DFT results

r²SCAN+rVV10 gives a shorted capacitor of polar (Pca21) Hf0.5Zr0.5O2 (001) between Mo(110) electrodes (8 cation planes thick, ordered alloy, bcc Mo strained to fit the film, abrupt single-domain model, polarization counted from cubic fluorite, with Sc in place of all the outermost cations and 1/2 O removed for each outermost cation at its top interface, polarized away from the top interface) (remark: the same calculation in HSE06 missed its lab check) an electron barrier (interface that the polarization points away from) of 2.54 eV, an electron barrier (interface that the polarization points toward) of 1.50 eV, a hole barrier (interface that the polarization points away from) of 2.04 eV and a hole barrier (interface that the polarization points toward) of 3.08 eV.